1. In<sub>3</sub>GaS<sub>6</sub> (space group No. 146): MS2 harmonic average of the effective mass of holes over crystal directions 0.708 m₀
2. Cd₆SSeTe₄ (space group P3, no. 143), +1.2% uniaxial strain along [1-100]: GGA-PBE harmonic average of the effective mass of holes over crystal directions 0.166 m₀
3. 2H-gallium(III) phosphide: PW91 harmonic average of the effective mass of holes over crystal directions 0.264 m₀; vs expt.: GaP (cubic, F-43m): hole mass 0.6 m_e
4. Cd<sub>2</sub>SnSiO<sub>6</sub> (space group No. 146), (10-10) plane strained biaxially by -1.2%: AM05 (remark: doubtful) harmonic average of the effective mass of holes over crystal directions 2.250 m₀